Computed values

We ran DFT-r2SCAN on MgCd4Zn3O8 in Pm (+2.4% uniaxial strain along [001], other dimensions held) and found that its electron band mass is 0.14 m_e. When a freestanding sheet of WMoSe4 (same cell size and shape as WMoS4) is calculated with WC, the computed lowest direct band-gap energy E_dir is 1.421 eV.